Simulation summary

Compound & Space group & Case & Method & Remark & Result & lab value \\
\hline
Ca$_{3}$ZnO$_{4}$ & I4/mmm & - & GGA-PBEsol & doubtful & directional harmonic mean hole mass ⟨1/m$_{h}$*⟩⁻¹ 1.051 m_e & - \\
Cs2Mg3Zr2S8 & P-1 & - & r²SCAN & - & E$_{f}$ -1.68 eV atom⁻¹ & - \\
ordered ZnTe$_{0.5}$Se$_{0.5}$ & P$\bar{4}$m2 & - & SOGGA & - & theoretical energy gap 0.94 eV & ZnTe0.5Se0.5 (alloy, F-43m): band gap 2.3 eV \\
Al$_{3}$B$_{2}$P$_{3}$As$_{2}$ & R3m & -0.75% (0001) biaxial strain & r²SCAN & without LO-TO splitting & maximum zone-center phonon frequency (no LO-TO splitting) 743 cm⁻¹ & - \\
Au$_{2}$SiS$_{3}$ & Cmc2$_{1}$ & - & GGA-PBEsol & - & speed of sound (shear waves, polycrystal) 1.187 km s⁻¹; elastic-constant Debye temperature T$_{D}$ 137.8 K & - \\
NbTiC2 & Pmmn & - & HSE & - & theoretical energy gap 0.00 eV & - \\
BaZrSiO$_{5}$ & C2/c & - & OFR2 & - & E$_{f}$ -3.20 eV atom⁻¹ & - \\
Hf$_{3}$S$_{5}$Te & R3 & - & r2SCAN+D3(BJ) & - & CBM effective mass 0.59 m_e & - \\
NaLiZnTe$_{2}$ & P3m1 & - & optB86b-vdW & - & E$_{f}$ -0.77 eV atom⁻¹ & - \\
ordered FrMnBr$_{0.5}$Cl$_{2.5}$ & Amm2 & uniaxial [100] strain of +0.8% & GGA-PBEsol & not the ground state & magnetic moment 1.00 μB/atom & - \\
Al3PAsSb & Cm & at 1 GPa & r²SCAN & - & cell volume per atom 23.7 Å³ per atom & - \\
Mg$_{3}$Zr$_{2}$TiN$_{6}$ & C2/m & - & r2SCAN+SOC & - & E$_{f}$ -1.57 eV atom⁻¹ & - \\